Simulation summary

formula & theory & remark & result \\
\hline
a single Sb adatom on Fe(100) & RPBE & the same calculation in r2SCAN+rVV10 missed its lab check on barriers & adatom migration barrier for hopping in the most favorable direction 0.891 eV; energy barrier for the exchange mechanism with a surface atom 1.066 eV \\
one adsorbed Pb atom on an Cu(110) substrate & GGA-PBEsol & the same calculation in r2SCAN+rVV10 missed its lab check on barriers & adatom migration barrier for hopping in the most favorable direction 0.212 eV; surface migration energy by the hopping mechanism, second easiest direction 1.082 eV; energy barrier for the exchange mechanism with a surface atom 0.426 eV \\
one adsorbed In atom on an Ta(100) substrate & RPBE & the same calculation in r2SCAN+rVV10 missed its lab check on barriers & adatom migration barrier for hopping in the most favorable direction 0.715 eV \\
adsorbed Pt monomer on W(110) stretched biaxially by 1.5% & r2SCAN+rVV10 & not checked against measurements & adatom migration barrier for hopping in the most favorable direction 0.618 eV \\
adsorbed Mn monomer on Ag(111) stretched biaxially by 1.5% & GGA-PBEsol & not checked against measurements & adatom migration barrier for hopping in the most favorable direction 0.056 eV \\
one adsorbed Zn atom on an Ru(0001) substrate & RPBE & the same calculation in r2SCAN+rVV10 missed its lab check on barriers & adatom migration barrier for hopping in the most favorable direction 0.074 eV \\
one adsorbed B atom on an Os(0001) substrate & RPBE & the same calculation in r2SCAN+rVV10 missed its lab check on barriers & adatom migration barrier for hopping in the most favorable direction 0.590 eV \\
a single Nb adatom on Pt(100) & GGA-PBEsol & the same calculation in r2SCAN+rVV10 missed its lab check on barriers; the adatom is metastable, as it's lower once it enters or rearranges the surface & adatom migration barrier for hopping in the most favorable direction 1.826 eV; energy barrier for the exchange mechanism with a surface atom 0.360 eV \\
nickel adatom on vanadium (110) & GGA-PBEsol & the same calculation in r2SCAN+rVV10 missed its lab check on barriers & adatom migration barrier for hopping in the most favorable direction 0.332 eV \\
adsorbed Ti monomer on Co(0001) stretched biaxially by 1.5% & RPBE & not checked against measurements & adatom migration barrier for hopping in the most favorable direction 0.192 eV \\
a single Ni adatom on bare CoSi2(111), ending in a Si-Co-Si trilayer & rev-vdW-DF2 & the same calculation in r2SCAN+rVV10 missed its lab check on barriers & adatom migration barrier for hopping in the most favorable direction 1.651 eV \\
one adsorbed Os atom on an Ir(111) substrate & GGA-PBEsol & the same calculation in r2SCAN+rVV10 missed its lab check on barriers; functionals disagree on its spin & adatom migration barrier for hopping in the most favorable direction 0.580 eV \\